DFT results

| Compound | Space group | Case | Functional | Remark | Result |
|---|---|---|---|---|---|
| InTe | I4/mcm | Sr substituting for In (4-fold site), 1 in 16 | r2SCAN | - | computed occupied-unoccupied gap 0.000 eV |
| CdI2-type NiO2 | - | substitutional Ta on the Ni site, sublattice concentration 1/9 | r²SCAN+D3(BJ) | doubtful: a missing or small moment may come from starting with too little spin, or none | computed occupied-unoccupied gap 0.000 eV |
| CuH2O5Se | P-1, No. 2 | - | r²SCANh | - | computed occupied-unoccupied gap 2.773 eV; maximum local spin moment 0.779 Bohr magnetons |
| Bi2CsNa5 | P3m1, No. 156 | - | HSE06 | - | computed occupied-unoccupied gap 0.196 eV |
| Ga4N2PAs | Amm2 | - | PBEsol | - | computed occupied-unoccupied gap 0.000 eV |
| Cs2KCrBr6 | Fm-3m | neutral F interstitial, 30-atom cell | DD-RSH-CAM | - | computed occupied-unoccupied gap 2.921 eV; cell spin magnetic moment 8 Bohr magnetons; maximum local spin moment 3.035 Bohr magnetons |
| Ba3NiO4 | R-3c, No. 167 | substitutional Cl on the O site (next to 6 Ba), sublattice concentration 1/16 | PBEsol | - | computed occupied-unoccupied gap 0.000 eV |
| Cd4HgS2Se3 | Cm, No. 8 | neutral Se vacancy defect (next to 3 Cd and 1 Hg), supercell of 30 atoms | PBEsol | - | computed occupied-unoccupied gap 0.174 eV |
| O3SnSr | Imma, No. 74 | substitutional Rh on the Sn site, x_Rh = 25% | HSE06 | - | computed occupied-unoccupied gap 1.387 eV; cell spin magnetic moment 1 Bohr magnetons; maximum local spin moment 0.639 Bohr magnetons |
| AsGaIn5P5 | P3m1, No. 156 | substitutional Ge on the P site (site 4 of 5), sublattice concentration 1/20 | r2SCAN | doubtful: the moment doesn't fit the electron count, so bands are partly filled on this k-mesh | computed occupied-unoccupied gap 0.000 eV |
| Ga2S2Te | I41md | Ag substituting for Ga, 1 in 12 | HSE06 | - | computed occupied-unoccupied gap 1.332 eV |
| Ge5HfN8 | R-3m, No. 166 | neutral N vacancy defect (next to 4 Ge), supercell of 28 atoms | HSE06 | - | computed occupied-unoccupied gap 0.000 eV |
| CSi13 | Imm2, No. 44 | neutral Si vacancy defect (site 4 of 7), supercell of 28 atoms | HSE06 | doubtful: the moment doesn't fit the electron count, so bands are partly filled on this k-mesh | computed occupied-unoccupied gap 0.000 eV; cell spin magnetic moment 1.25 Bohr magnetons; maximum local spin moment 0.196 Bohr magnetons |
| PbSe2Sn | P-1, No. 2 | - | HSE06 | - | computed occupied-unoccupied gap 0.179 eV |
| HK3OS4W | Pmn2_1, No. 31 | substitutional Nb on the W site, sublattice concentration 1/4 | CAM-B3LYP | - | computed occupied-unoccupied gap 3.400 eV; cell spin magnetic moment 1 Bohr magnetons; maximum local spin moment 0.281 Bohr magnetons |
| B3Ga2P5 | Imm2, No. 44 | neutral P vacancy defect (next to 3 B), supercell of 30 atoms | vdW-DF3-opt2 | - | computed occupied-unoccupied gap 0.000 eV |